1. trigonal In₂N₃Sc [P3̄m1], (0001) biaxial strain, ε∥ = -1.5%, ε⊥ = 0: r2SCAN ΔE vs. the undeformed cell 9.345 meV/atom, direction-averaged in-plane stress σip (positive for tension) -7.915 GPa
2. trigonal C₄Si₃Ti [P3m1], uniaxial [11̄00] strain of +1.6%: GAM ΔE vs. the undeformed cell 3.199 meV/atom, tension-positive uniaxial stress 6.138 GPa
3. K2NiF4-type C2S, (100) biaxial strain, ε∥ = +2%, ε⊥ = 0: PBEsol ΔE vs. the undeformed cell 9.939 meV/atom, direction-averaged in-plane stress σip (positive for tension) 7.152 GPa
4. trigonal BIn₃N₃P [P3m1], (112̄0) in-plane biaxial strain of +1%: PBEsol ΔE vs. the undeformed cell 2.464 meV/atom, direction-averaged in-plane stress σip (positive for tension) 2.723 GPa
5. tetragonal Ga₂InP₃ [I4̄m2], (001) in-plane biaxial strain of +3%: r2SCAN ΔE vs. the undeformed cell 14.52 meV/atom, direction-averaged in-plane stress σip (positive for tension) 3.461 GPa
6. cubic TiV₄W [F4̄3m], (001) in-plane biaxial strain of +2%: SevenNet-l3i5 (machine-learned potential) ΔE vs. the undeformed cell 7.344 meV/atom, direction-averaged in-plane stress σip (positive for tension) 3.939 GPa
7. Rb2MgCdF6 [Fm-3m], +0.75% biaxial strain in the (001) plane: r2SCAN ΔE vs. the undeformed cell 0.749 meV/atom, direction-averaged in-plane stress σip (positive for tension) 1.046 GPa
8. tetragonal ordered Al₀.₅In₀.₅O [I4mm], uniaxial [110] strain of +1%: r2SCAN ΔE vs. the undeformed cell 1.292 meV/atom, tension-positive uniaxial stress 2.750 GPa
9. tetragonal CuHgNaSe₄Sn [I4̄], (110) in-plane biaxial strain of +2.4%: vdW-DF-C09 ΔE vs. the undeformed cell 7.168 meV/atom, direction-averaged in-plane stress σip (positive for tension) 1.630 GPa
10. orthorhombic AgAsCs₂ [Cmcm], (001) in-plane biaxial strain of +4.5%: PET-OMAD-S (machine-learned potential) ΔE vs. the undeformed cell 13.61 meV/atom, direction-averaged in-plane stress σip (positive for tension) 1.229 GPa
11. rhombohedral As₂SSe₂ [R3̄m], (0001) in-plane biaxial strain of +3%: vdW-DF-cx ΔE vs. the undeformed cell 14.22 meV/atom, direction-averaged in-plane stress σip (positive for tension) 3.280 GPa
12. zinc-blende SiGe [F-43m], +1% biaxial strain in the (111) plane: Tersoff (force field) ΔE vs. the undeformed cell 2.625 meV/atom, direction-averaged in-plane stress σip (positive for tension) 1.948 GPa
13. orthorhombic Au₂KRbSSe [Amm2], (001) in-plane biaxial strain of +0.5%: SCAN+rVV10 ΔE vs. the undeformed cell 0.114 meV/atom, direction-averaged in-plane stress σip (positive for tension) 0.165 GPa
14. rhombohedral trizirconium tetranitride [R3̄m], (0001) biaxial strain, ε∥ = +1.6%, ε⊥ = 0: PBEsol ΔE vs. the undeformed cell 10.69 meV/atom, direction-averaged in-plane stress σip (positive for tension) 8.717 GPa
15. rhombohedral Mg₂SeTe₃Zn₂ [R3m], uniaxial [112̄0] strain of +2%: PBEsol ΔE vs. the undeformed cell 1.765 meV/atom, tension-positive uniaxial stress 0.974 GPa
16. trigonal Cd₆SSe₇Zn₂ [P3m1], (0001) biaxial strain, ε∥ = +4.5%, ε⊥ = 0: r2SCAN ΔE vs. the undeformed cell 37.22 meV/atom, direction-averaged in-plane stress σip (positive for tension) 4.479 GPa